Simulation summary

BLYP+SOC gives the (010) surface of Rh4NiZn (C2/m) (3.9 Å film) a maximum spin magnetic moment on a single atom of 0.464 μB and a maximum on-site orbital magnetic moment (absolute value) of 0.044 μB.
HSE06 hybrid DFT predicts that a hydrogen dopant on an oxygen site (HO) in scheelite-type strontium molybdate (I41/a) (6.25% H doping) (remark: doubtful: differences from other cells or methods may come from unequal k-meshes, smearings or other settings) has a maximum spin magnetic moment on a single atom of 0.463 μB.
DFT (PBEsol) predicts that the (10-10) surface of NiGaF6 (R-3) (5.6 Å film) has a maximum spin magnetic moment on a single atom of 1.938 μB.
r²SCAN+D3(BJ)-ATM predicts that a neutral vacancy on the gallium sublattice (VGa) (site 1 of 8) in ordered GaSe0.375S0.625 (P1) (supercell of 32 atoms) has a maximum spin magnetic moment on a single atom of 0.102 μB.
r²SCAN+rVV10 gives La2MnNiO6 (P21/c) a maximum spin magnetic moment on a single atom of 2.760 μB. Experiment gives La2MnNiO6 (double perovskite) an ordered moment of 3 μB (ceramic, for Mn, neutron diffraction).
PBEsol+U predicts that RuTlF6 (R-3) has a maximum spin magnetic moment on a single atom of 2.050 μB.
LDA+U predicts that Sr2UNiO6 (Fm-3m) has a maximum spin magnetic moment on a single atom of 1.669 μB.
DFT (PBEsol) gives MgFe2P2O8 (P1) a maximum spin magnetic moment on a single atom of 3.327 μB.
r2SCAN meta-GGA gives Ca4SmB3O10 (Cm) a maximum spin magnetic moment on a single atom of 4.824 μB.
PBEsol+U predicts that uranium nitride chloride (P4/nmm) has a maximum spin magnetic moment on a single atom of 2.009 μB.
r²SCAN+SOC predicts that KPrS2 (R-3m) has a maximum spin magnetic moment on a single atom of 1.842 μB and a maximum on-site orbital magnetic moment (absolute value) of 0.385 μB.
HSE06 hybrid DFT gives Ca2MnBiO6 (C2/m) a maximum spin magnetic moment on a single atom of 3.167 μB.
rMS-RPBEl predicts that ilmenite nickel titanate (R-3) (remark: not the ground state) has a maximum spin magnetic moment on a single atom of 1.623 μB. Experiment gives NiTiO3 (R-3) an ordered moment of 2.25 μB (ilmenite, for Ni).
HSE06 hybrid DFT predicts that YTiF6 (Fm-3m) has a maximum spin magnetic moment on a single atom of 0.909 μB.
TM predicts that SrBiFeTiO6 (R3) (remark: not the ground state) has a maximum spin magnetic moment on a single atom of 0.902 μB.
HISS gives the (11-20) surface of AcCuTeO6 (P312) (10.4 Å film) a maximum spin magnetic moment on a single atom of 1.139 μB.
AM05 gives a neutral vacancy on the germanium sublattice (VGe) (site 3 of 6) in ordered Sn0.25Si0.25Ge0.5 (Pmm2) (supercell of 32 atoms) a maximum spin magnetic moment on a single atom of 0.000 μB.
HSE06 hybrid DFT predicts that MnSnSb2O8 (Cmmm) (remark: not the ground state) has a maximum spin magnetic moment on a single atom of 4.368 μB.
r²SCAN+rVV10 gives the CrAlF6(11-20) surface (R-3) (film 12.4 angstroms in thickness) a maximum spin magnetic moment on a single atom of 2.545 μB.
DFT (PBEsol) predicts that MnSb4Se7 (C2/m) (remark: not the ground state) has a maximum spin magnetic moment on a single atom of 4.218 μB.
TASK gives LiLa2FeO6 (R-3) (remark: not the ground state) a maximum spin magnetic moment on a single atom of 2.796 μB.
HSEsol predicts that a slab model of the (11-20) surface of LiCrSe2 (t_film ≈ 7 Å, surface ∥ parent {110}_cubic, outermost Li → Cu) has a maximum spin magnetic moment on a single atom of 3.195 μB.
vdW-DF-C09 gives Lu2Ga2B4O11N (P1) a maximum spin magnetic moment on a single atom of 0.681 μB.
r²SCAN+rVV10 predicts that a nickel dopant on an iron site (NiFe) in monoclinic ferric arsenate (P21/c) (1/8 substitution) (remark: not the ground state) has a maximum spin magnetic moment on a single atom of 3.976 μB.